DFT results

Calculations on the (331) surface plane of Fe₂VSi [Fm-3m] with r2SCAN meta-GGA yield a work function Φ of 4.08 eV.
Calculations on the (10-14) surface plane of Y₂N [R-3m] with r²SCAN+rVV10 yield a work function Φ of 2.73 eV.
Calculations on the (10-10) surface plane of TiP-type ZrAs [P6₃/mmc] with r2SCAN meta-GGA yield a work function Φ of 4.07 eV.
Calculations on the (401) surface plane of BiRe₂O₆ [C2/c] with r2SCAN meta-GGA yield a work function Φ of 4.91 eV.
With r2SCAN meta-GGA, we obtain for the (110) surface plane of MnCoGa [I4mm] a work function Φ of 4.58 eV.
Calculations on the (211) surface plane of YPd₃Se₄ [Pm-3n] with r2SCAN meta-GGA yield a work function Φ of 4.97 eV.
With r2SCAN meta-GGA, we obtain for the (0001) surface plane of Fe₃GaC [Pm-3m] a work function Φ of 5.04 eV.
With r2SCAN meta-GGA, we obtain for the (01-12) surface plane of ThHf₂Co₉ [R-3m] a work function Φ of 4.21 eV.
Calculations on the (013) surface plane of Ru₂Si [Pnma] with DFT-LDA yield a work function Φ of 5.11 eV.
As measured, NbSi2 (P6222) has a work function of 4.2 eV. With r2SCAN meta-GGA, we obtain for the (10-11) surface of C40 NbSi2 [P6222] a work function Φ of 4.68 eV.
With r2SCAN meta-GGA, we obtain for the (10-13) surface of Lu2Pd3Ga [P-3m1] a work function Φ of 3.83 eV.
With r2SCAN meta-GGA, we obtain for the (100) surface plane of MnPd₄ [Cmmm] a work function Φ of 4.73 eV.
With r2SCAN meta-GGA, we obtain for the (10-10) surface plane of Ag₆Cd [R-3] a work function Φ of 4.25 eV.
With r2SCAN meta-GGA, we obtain for the (211) surface plane of EuRuB₄ [Pbam] a work function Φ of 3.64 eV.
With r2SCAN meta-GGA, we obtain for the (10-11) surface plane of ScMn₆Ge₆ [P6/mmm] a work function Φ of 4.57 eV.
Calculations on the (321) surface of Ba2Pt3Ge5 [Ibam] with r2SCAN meta-GGA yield a work function Φ of 3.58 eV.
With r2SCAN meta-GGA, we obtain for the (001) surface plane of Ba₃Ta₂O₇ [I4/mmm] a work function Φ of 2.47 eV.
Calculations on the (114) surface plane of ZrNbSi [I4/mmm] with GGA-PBEsol yield a work function Φ of 4.04 eV.
Calculations on the (11-22) surface plane of W₅Si₃N [P6₃/mcm] with r2SCAN meta-GGA yield a work function Φ of 4.54 eV.
With r2SCAN meta-GGA, we obtain for the (10-1) surface plane of Ba₃O₂Cl [C2/m] a work function Φ of 2.31 eV.
Calculations on the (011) surface plane of ScTe₂ [Immm] with r²SCAN+rVV10 yield a work function Φ of 5.47 eV.
Calculations on the (10-11) surface of Mo3S4 [R-3] with r2SCAN meta-GGA yield a work function Φ of 5.26 eV.
Calculations on the (0001) surface plane of SrPtSi [P-6m2] with r2SCAN meta-GGA yield a work function Φ of 1.94 eV.
With r2SCAN meta-GGA, we obtain for the (111) surface plane of perovskite-type PrRh₃B a work function Φ of 4.14 eV.
With r2SCAN meta-GGA, we obtain for the (011) surface plane of Hf₂ZrSnN [Cmcm] a work function Φ of 3.57 eV.
With r²SCAN+rVV10, we obtain for the (100) surface plane of AgSnTe₂ [P4/mmm] a work function Φ of 4.78 eV.
Calculations on the (100) surface plane of Ca₃RhC₄ [C2/m] with r2SCAN meta-GGA yield a work function Φ of 1.73 eV.
With r2SCAN meta-GGA, we obtain for the (211) surface plane of YCu₄Zn₂ [I4/mmm] a work function Φ of 4.00 eV.
With r2SCAN meta-GGA, we obtain for the (010) surface plane of Nd₅AsSe₄ [Immm] a work function Φ of 2.62 eV.
With r²SCAN+rVV10, we obtain for the (0001) surface plane of Bi₃TeS₂ [P-3m1] a work function Φ of 4.32 eV.
Calculations on the (10-14) surface plane of Y₂MgZn₃ [P-3m1] with r2SCAN meta-GGA yield a work function Φ of 3.64 eV.
Calculations on the (023) surface plane of Ta₄CoC₂ [Cmcm] (no spin) with r2SCAN meta-GGA yield a work function Φ of 4.02 eV.